SG4 predicts that SrCuGe (space group I4_1md) has a calculated energy band gap of 0.00 eV.
HSE06 predicts that Mg2AuSn (space group P4/mmm) has a calculated energy band gap of 0.00 eV.
TASK gives Li3PS4 (space group I-42m) a calculated energy band gap of 4.04 eV.
HISS gives MgCuAgZn6 (space group Cm) a calculated energy band gap of 0.00 eV.
GGA-PBEsol gives the (110) half-Heusler HfPtPb surface (11.3-Å-thick slab) a calculated energy band gap of 0.00 eV.
GGA-PBEsol predicts that the (001) AgAs2 surface (space group P2_1/c) (11.5-Å-thick slab) has a calculated energy band gap of 0.00 eV.
r2SCAN+D3(BJ)-ATM+SOC gives the (010) MoPt2Si2Ge surface (space group Pmc2_1) (9.3-Å-thick slab) a calculated energy band gap of 0.00 eV.
HSE06+D3(BJ) predicts that an ultrathin sheet of ordered AuBr0.5I0.5 (space group P4_2cm) (1-layer) has a calculated energy band gap of 2.76 eV.
WC gives the (110) Pd2AgSb surface (space group Fm-3m) (11.4-Å-thick slab) a calculated energy band gap of 0.00 eV.
HSE06 gives a film, in (001) orientation, of CdHfF6 (around 8 angstroms thick, outermost fluorine swapped out for bromine) a calculated energy band gap of 4.58 eV.
PBEsol+DMFT predicts that Fe3Pt4Ni2 (space group C2/m) has a calculated energy band gap of 0.00 eV.
HSE06 gives the (100) Ga2Sn2Bi surface (space group P4/mbm) (8.6-Å-thick slab) a calculated energy band gap of 0.00 eV.